Within DFT (r2SCAN), BiF3 (Pnma) is found to have a Bi s-orbital contribution to the top of the valence band of 26 %.
Within DFT (r2SCAN), Bi(BF4)F2 (P4/nmm, No. 129) is found to have a Bi s-orbital contribution to the top of the valence band of 28 %.